Computed values

Mg₄AgPt₃Sb₄ (No. 215) by LAK (remark: doubtful) → density of states within about 0.4 eV of the Fermi level 0.294 states/eV per atom, energy of mixing from MgPtSb and MgAgSb in the F-43m structure -8.561 meV/atom
TiFe₂Co₂Au (No. 44) by PBEsol+SOC (remark: doubtful) → density of states within about 0.4 eV of the Fermi level 0.929 states/eV per atom, largest spin moment on one atom 2.296 μB, largest orbital moment on one atom, in size 0.051 μB
La₃Bi₆Sb₂As (No. 12) by HSE06 → density of states within about 0.4 eV of the Fermi level 0.460 states/eV per atom, highest zone-centre vibration of the computed cell 147.4 cm⁻¹
LaAgMg₄In (No. 123) by PBEsol → density of states within about 0.4 eV of the Fermi level 0.520 states/eV per atom, highest zone-centre vibration of the computed cell 242.7 cm⁻¹
NbAu₅ (No. 10) by OFR2 → density of states within about 0.4 eV of the Fermi level 0.756 states/eV per atom
MnCoNi₂Te₈ (No. 12) by PBEsol+SOC (remark: not the ground state) → density of states within about 0.4 eV of the Fermi level 0.583 states/eV per atom, largest spin moment on one atom 2.941 μB, largest orbital moment on one atom, in size 0.064 μB
MgZrNi2 (Immm) by r²SCAN → density of states within about 0.4 eV of the Fermi level 0.717 states/eV per atom
SrPdAuSi2 (F222) by vdW-DF → density of states within about 0.4 eV of the Fermi level 0.434 states/eV per atom
ordered TiTa₀.₅Nb₀.₅Cu₄ (No. 12), ε_biax = +1% in the (010) plane by r²SCAN → density of states within about 0.4 eV of the Fermi level 0.422 states/eV per atom, energy relative to the unstrained cell 2.787 meV/atom, mean in-plane stress, positive in tension 3.458 GPa
W2NbVTe8 (Imm2) by LDA → density of states within about 0.4 eV of the Fermi level 0.447 states/eV per atom, spin polarisation near the Fermi level -3.01 %, largest spin moment on one atom 1.061 μB
ordered Sr₀.₅Ca₀.₅RuSi₀.₅Ge₀.₅ (No. 99) by HSE06 → density of states within about 0.4 eV of the Fermi level 0.242 states/eV per atom, highest zone-centre vibration of the computed cell 384.4 cm⁻¹, energy of mixing from SrCaRu2Ge2 and SrCaRu2Si2 in the P4mm structure -5.234 meV/atom
VAuAl (No. 63) by r²SCAN+D3(BJ)-ATM → density of states within about 0.4 eV of the Fermi level 0.528 states/eV per atom, spin polarisation near the Fermi level 41.86 %, largest spin moment on one atom 2.402 μB
Zn₄N (No. 221) by r²SCAN → density of states within about 0.4 eV of the Fermi level 0.303 states/eV per atom, highest zone-centre vibration of the computed cell 429.2 cm⁻¹
V₃Cr (No. 225) by PBEsol → density of states within about 0.4 eV of the Fermi level 1.362 states/eV per atom, highest zone-centre vibration of the computed cell 301.0 cm⁻¹, energy of mixing from V and Cr in the Im-3m structure -35.15 meV/atom
MoVC (No. 122) by HSE12s → density of states within about 0.4 eV of the Fermi level 0.516 states/eV per atom
Y₂CuAgSn (No. 6) by optB86b-vdW → density of states within about 0.4 eV of the Fermi level 0.686 states/eV per atom